Calculated properties

crystal  symmetry  system  theory  remark  result
Cp adsorbed on Ir(211) precovered with 5.5 O per nm²  -  slab cell with a surface area of 1.09 nm²  optB88-vdW//rev-vdW-DF2  the same calculation in rev-vdW-DF2 missed its lab check on clean surfaces  formation energy ΔE_f with respect to gaseous CH4 and H2 4.37 eV; change in adsorbate binding energy from the clean surface (positive = weakened, negative = strengthened) 1.10 eV
zinc-blende GaSb  -  H interstitial defect (H_i), charge +1, C3v symmetry, local vibrational mode: the highest of 2, mainly a stretch of Sb-H  r²SCAN  -  mode kinetic energy fraction on the defect H 1; displacement angle θ relative to ⟨111⟩ (defect H) 0 deg
V_As near the In0.5Al0.5As/In0.5Ga0.5As(001) interface, with the In0.5Al0.5As pseudomorphic  -  distance into In0.5Ga0.5As from interface 1: 6.6 Å, first coordination shell of 2 Ga and 2 In  r²SCAN  one site in one model; one charge is only metastable; the same calculation in HSE06 missed its lab check  ε(+3/+1) − E_VBM, In0.5Ga0.5As -0.52 eV; ε(+1/0) − E_VBM, In0.5Ga0.5As 0.51 eV
interstitial O near the SiO2/GaN interfaces on both polar faces  -  Ga-polar (0001) GaN/SiO2 interface #1, site 0.1 Å into GaN, 2-fold coordinated to Si at q = 0, 2-fold to Ga at q = -2  TASK  one site in one model; the same calculation in HSE06 missed its lab check  ε(-1/-2) − E_VBM, GaN 1.58 eV
Si-terminated ZrSi2(021) with subsurface interstitial O  -  axes c < a < b, the most weakly bound atom of an adsorbed layer of 9.8 O atoms/nm² (6 per cell), with the others left on the surface, most stable site up to 2.58 Å deep  r²SCAN+rVV10 on rescaled rev-vdW-DF2 geometries  the same calculation in rev-vdW-DF2 missed its lab check on pure metals; metastable, as a structure with a displaced host atom lies lower  energy referenced to oxygen adsorbed on the surface 0.57 eV
bare bixbyite In2O3(111) slab  -  etch step *OH + *OH → *O + H2O(g) (H2O forming from OH and a neighbouring OH; once the site has reacted with 2 HBr), A_cell = 1.78 nm²  RPBE//r²SCAN+rVV10  not checked against measurements; a better way to the gas may need less; the product is barely a minimum  desorption energy of the gas-phase product 0.57 eV
amorphous In-Ga-Zn oxide (In:Ga:Zn = 2:3:1)  -  Ga atom (bonded to 4 O and 1 H; to 4 O without the defect; 1.69 Å from the defect) at interstitial H (charge -1; as H on metal; nearest metals Zn at 1.6 Å, Ga at 1.7 Å, Ga at 3.2 Å, Ga at 3.5 Å and Zn at 3.6 Å)  HSE06 on r²SCAN geometries  such values missed their lab check; a learned potential made the glass; usually not the lowest form at this charge  ⁷¹Ga NMR quadrupolar coupling parameter C_Q 17.1 MHz
4H-SiC  P63mc  Ir on C's site, 4H polytype, quasi-cubic (k) C site, charge -1, Ir relaxed off the site, no free-carrier scattering, 1e20 defects/cm³  r²SCAN + T-matrix and Boltzmann transport  this method missed its lab check on dopants that give free carriers; the defect's scattering is probably a little low  300 K lattice thermal conductivity k_⊥c 116 W/m·K; lattice thermal conductivity along the c axis at 300 K 105 W/m·K
(2×1)-reconstructed Si(100) surface with each dimer atom capped by a single F  -  etch step (*Si)2SnF2 → the surface without it + SnF2(g) (SnF2 leaving; once the site has reacted with 1 F2; Sn in place of the reacting Si atom), A_cell = 1.18 nm²  r²SCAN+rVV10  the saddle covers only a later part of the step; the saddle may be that of another motion  Sn···Si distance in the TS, shorter of the two bonds that break 3.86 Å; transition-state Sn-Si bond length, longer of the two bonds broken 4.86 Å
Co  P6_3/mmc  free-standing (0001) slab, 1.19 nm thick,, 6 layers of atoms, upper face decorated with ordered fluorine adatoms at an areal density of 9.6 nm⁻²  PBEsol  -  max. site magnetic moment 1.90 Bohr magnetons; algebraically smallest magnetic moment on any atom (largest moment defined as positive) 0.14 Bohr magnetons; Σμ_i over all atoms in the 13-atom cell 19.97 Bohr magnetons
second intermediate in the aqueous cleavage of the Si-H bond of SiH(CH3)2-H (a cluster model of hydrogen-rich SiC or SiCO) by F⁻  -  3 further explicit waters, etchant at 1 mol/L, associative path; at this point: with the bond broken and a new group on the center  ωB97M-V/SMD//B3LYP-D4  -  q_IAO(central Si) 1.48 e; IAO charge on the leaving H -0.64 e; new-bond Si–F Wiberg index 0.59
NbB2  P6/mmm  O interstitial defect (O_i), p(H2O) = p(H2) = 1 bar, assuming no compound formation  PBEsol on rescaled r²SCAN geometries  not checked against measurements; the real crystal is probably full of vacancies, unlike this ideal one  log₁₀ c_eq (dissolved O atoms per host atom, T = 100 °C) -60.6; log₁₀ c_eq (dissolved O atoms per host atom, T = 400 °C) -34.6; log₁₀ c_eq (dissolved O atoms per host atom, T = 800 °C) -22.4